DFT results

Q: What does DFT (PBEsol) give for orthorhombic LaPd$_4$Pt (space group Cmmm, no. 65)?
A: The v$_L$ (polycrystal) is 4.548 km/s, the transverse sound velocity v$_t$ of the polycrystalline aggregate is 2.285 km/s and the Debye temperature (elastic) is 291.2 K.

Q: What does DFT (PBEsol) give for monoclinic BaMgTeSe (space group Pm, no. 6)?
A: The v$_L$ (polycrystal) is 3.625 km/s, the transverse sound velocity v$_t$ of the polycrystalline aggregate is 1.939 km/s and the Debye temperature (elastic) is 207.8 K.

Task: estimate the DFT (PBEsol) result for orthorhombic TaTiB$_4$ (space group Pmmm, no. 47) (1:1 superlattice).
Answer: v$_L$ (polycrystal) 8.543 km/s, transverse sound velocity v$_t$ of the polycrystalline aggregate 5.409 km/s and Debye temperature (elastic) 861.3 K

Task: estimate the DFT (PBEsol) result for tetragonal CaY$_2$Pt$_2$Au (space group I4mm, no. 107).
Answer: v$_L$ (polycrystal) 3.607 km/s, transverse sound velocity v$_t$ of the polycrystalline aggregate 1.853 km/s and Debye temperature (elastic) 222.9 K

Q: What does MACE-MPA-0 (machine-learned potential) give for half-Heusler NaCdAs?
A: The v$_L$ (polycrystal) is 3.857 km/s, the transverse sound velocity v$_t$ of the polycrystalline aggregate is 2.117 km/s and the Debye temperature (elastic) is 242.7 K.

Q: What does DFT (PBEsol) give for orthorhombic Ga$_3$AlSbAs$_3$ (space group Pmm2, no. 25)?
A: The v$_L$ (polycrystal) is 4.795 km/s, the transverse sound velocity v$_t$ of the polycrystalline aggregate is 2.760 km/s and the Debye temperature (elastic) is 315.6 K.

Task: estimate the DFT (PBEsol) result for orthorhombic Ti$_2$LiAl$_3$ (space group Cmmm, no. 65).
Answer: v$_L$ (polycrystal) 7.381 km/s, transverse sound velocity v$_t$ of the polycrystalline aggregate 4.413 km/s and Debye temperature (elastic) 582.1 K

Task: estimate the PET-OMAD-S (machine-learned potential) result for Heusler ZrCu$_2$In.
Answer: v$_L$ (polycrystal) 4.580 km/s, transverse sound velocity v$_t$ of the polycrystalline aggregate 2.320 km/s and Debye temperature (elastic) 307.5 K